First-principles data

| compound | symmetry | system | functional | remark | result | lab value |
|---|---|---|---|---|---|---|
| HfAl2 | I41/amd | - | DFT (r2SCAN) | - | density 7.39 g/cm³; energy above competing phases 40 meV/atom; cohesive energy 5.02 eV/atom; states at Fermi level 0.24 per eV per atom | HfAl2 (P63/mmc): density 7.532 g/cm³ (X-ray) |
| TiTaTe4 | P-3m1 | double counting: fixed, bands: r2scan, kelvin: 600 | r2SCAN+DMFT at 600 K with a fixed double counting, paramagnetic | - | paramagnet's gap by DMFT 0.0 eV; mass enhancement by DMFT 1.10; electronic heat capacity coefficient γ by DMFT, per formula unit 9.3 mJ/(mol K²); paramagnet's largest lasting local moment along one axis by DMFT 0.10 μB; largest instantaneous local moment along one axis by DMFT 1.47 μB | - |
| Ag2GaBS4 | I-4 | - | DFT (r2SCAN) | - | density 4.69 g/cm³; energy above competing phases 20 meV/atom; cohesive energy 3.81 eV/atom | - |
| MnSn(PO4)2 | C2/m | - | r2SCAN+U | - | bulk modulus 81 GPa | - |
| VCu$_{3}$Te$_{3}$Se | R3m, rhombohedral | - | the RPA on the bulk modulus (on r2SCAN's orbitals) | - | bulk modulus by the RPA 35.3 GPa | - |
| K$_{2}$SiAs$_{2}$ | Ibam, orthorhombic | - | DFT (r2SCAN) | - | energy of formation -0.59 eV per atom | - |
| RuSrSi | P4/nmm, tetragonal | - | DFT (r2SCAN) | - | net moment 0.00 μB per atom | - |
| AgPF$_{6}$ | Fm-3m, cubic | (100) facet | r2SCAN+rVV10 | perhaps lowered by a distortion | surface energy 0.15 J/m² | - |
| CaAs$_{2}$P | P-1, triclinic | - | r2SCAN+rVV10 | - | energy of formation -0.69 eV per atom | - |
| AlPtMn | P6$_{3}$/mmc, hexagonal | - | PBEsol+DMFT at 600 K with a fixed double counting | - | magnetic ions' share of the states at the poorer edge of the gap by DMFT, taken as 0 if there is no gap or a wide band sets it 0.00 % | - |
| Ga$_{4}$CoCa$_{2}$Ge$_{2}$ | I4/mmm, tetragonal | - | DFT (r2SCAN) | - | net moment 0.00 μB per atom | - |
| V2SiO4 | Fd-3m | - | r2SCAN+U | - | largest atomic moment 2.14 μB; magnetisation 0.00 T; lead of parallel spins over the best other order -350 meV per magnetic atom | - |